{"compound": "Ir(111) slab with a p(2×2) array of O adatoms in threefold fcc positions (¼ monolayer)", "system": "C atom (bonded to 3 H and N; C-N 1.45 Å; one of 4 alike) of intact adsorbed ZrCp(NMe2)3, coverage 0.98 per nm²", "method": "PBEsol ΔSCF on r2SCAN+rVV10 geometries", "remark": "its lab check passed, but had no case like this; the hole is probably overscreened in this small cell; a charge-transfer final state, so the main line may lie higher", "C 1s core-level binding energy relative to E_F (calibrated against one experimental peak) [eV]": 285.36}
{"compound": "Mo(110), with half a layer of O in threefold hollows (2×1)", "system": "C atom (bonded to H and 2 C) of intact adsorbed hexafluoroacetylacetone (enol), coverage 0.89 per nm²", "method": "r2SCAN ΔSCF on r2SCAN+rVV10 geometries", "remark": "its lab check passed, but had no case like this; at best metastable, as a reacted form is lower", "C 1s core-level binding energy relative to E_F (calibrated against one experimental peak) [eV]": 284.24}
{"compound": "clean Ru(0001)", "system": "C atom (bonded to 3 C and Pt) of intact adsorbed Pt(MeCp)Me3, coverage 0.99 per nm²", "method": "r2SCAN ΔSCF on r2SCAN+rVV10 geometries", "remark": "its lab check passed, but had no case like this; partly dissociated, with a bond stretched by over 18%; at best metastable, as a reacted form is lower", "C 1s core-level binding energy relative to E_F (calibrated against one experimental peak) [eV]": 284.46}
{"compound": "α-quartz SiO2(0001) surface at a geminal hydroxyl coverage of 9.7 nm⁻²", "system": "C atom (in C12H33HfN4; bonded to 2 H, N and C; C-N 1.45 Å, C-C 1.53 Å; one of 3 alike) of reacted Hf(NEtMe)4 (turned into C12H33HfN4 (with H from the slab, on O)), coverage 0.70 per nm²", "method": "HSE06 ΔSCF on r2SCAN+rVV10 geometries", "remark": "its lab check passed, but had no case like this; other products may be lower", "C 1s XPS binding energy referred to the vacuum level of the surface before adsorption and calibrated to a single measured peak [eV]": 290.68}
{"compound": "NiAl(110) (clean surface)", "system": "C atom (bonded to 3 H and C) of intact adsorbed BuSH, coverage 1.08 per nm²", "method": "PBEsol ΔSCF on r2SCAN+rVV10 geometries", "remark": "its lab check passed, but had no case like this; the hole is probably overscreened in this small cell", "C 1s core-level binding energy relative to E_F (calibrated against one experimental peak) [eV]": 284.95}
{"compound": "clean NiSi(010) (Pnma setting, b the shortest axis)", "system": "C atom (in CH3; bonded to 3 H, and to Si of the surface) of reacted Pt(MeCp)Me3 (split into C8H13Pt (on Si) and CH3 (on Si)), coverage 0.89 per nm²", "method": "r2SCAN ΔSCF on r2SCAN+rVV10 geometries", "remark": "its lab check passed, but had no case like this; the thin slab distorts; the surface is metastable, as it has a lower form; other products may be lower", "C 1s core-level binding energy relative to E_F (calibrated against one experimental peak) [eV]": 283.63}
{"compound": "bare α-Al2O3(0001)", "system": "C atom (bonded to 3 H and C; C-C 1.49 Å) of intact adsorbed acetone, coverage 0.73 per nm²", "method": "r2SCAN ΔSCF on r2SCAN+rVV10 geometries", "remark": "less sure, as electrons probably drifted into a level that the hole pulls down", "C 1s XPS binding energy referred to the vacuum level of the surface before adsorption and calibrated to a single measured peak [eV]": 291.75}
{"compound": "bare TiN(100)", "system": "C atom (bonded to H and 2 C; one of 3 alike) of intact adsorbed Pt(MeCp)Me3, coverage 0.86 per nm²", "method": "r2SCAN ΔSCF on r2SCAN+rVV10 geometries", "remark": "its lab check passed, but had no case like this; partly dissociated, with a bond stretched by over 18%", "C 1s core-level binding energy relative to E_F (calibrated against one experimental peak) [eV]": 284.51}
{"compound": "clean monoclinic ZrO2(-111) slab", "system": "C atom (bonded to 3 H and C; one of 2 alike) of intact adsorbed Ru(EtCp)2, coverage 0.75 per nm²", "method": "r2SCAN ΔSCF on r2SCAN+rVV10 geometries", "remark": "its lab check passed, but had no case like this", "C 1s XPS binding energy referred to the vacuum level of the surface before adsorption and calibrated to a single measured peak [eV]": 290.03}
{"compound": "β-Si3N4(0001) with 6.0 NH2 and 6.0 NH per nm²", "system": "C atom (in C10H24MoN3; bonded to N and 3 C; one of 2 alike) of the adsorbed product of the step N-H* + Mo(NtBu)2(NMe2)2 → N-Mo(NtBu)2(NMe2)* + HNMe2, coverage 0.67 per nm²", "method": "r2SCAN ΔSCF on r2SCAN+rVV10 geometries", "remark": "its lab check passed, but had no case like this; the product may have lower forms", "C 1s XPS binding energy referred to the vacuum level of the surface before adsorption and calibrated to a single measured peak [eV]": 290.21}
{"compound": "gaseous tris(isopropylcyclopentadienyl)lanthanum (La(iPrCp)3)", "system": "C atom (bonded to 3 H and C; the higher in binding energy of 2 such; one of 2 alike), isolated molecule", "method": "HSE06 ΔSCF on r2SCAN+rVV10 geometries", "remark": "its lab check passed, but lacked some of these elements", "C 1s binding energy (referenced to the vacuum level, calibrated to one measured line) [eV]": 290.36, "ΔBE(C 1s) vs. gas-phase CH4 (reference C bonded to 4 H) [eV]": -0.48}
{"compound": "silicon (100) surface (2×1) whose dimers each carry one hydrogen atom and one OH group, with all the groups on the same side of the row", "system": "C atom (in C3H9Si; bonded to 3 H and Si; one of 3 alike) of the adsorbed product of the step O-H* + SiMe3(NMe2) → O-SiMe3* + HNMe2, coverage 0.85 per nm²", "method": "r2SCAN ΔSCF on r2SCAN+rVV10 geometries", "remark": "its lab check passed, but had no case like this; the product may have lower forms", "C 1s XPS binding energy referred to the vacuum level of the surface before adsorption and calibrated to a single measured peak [eV]": 288.60}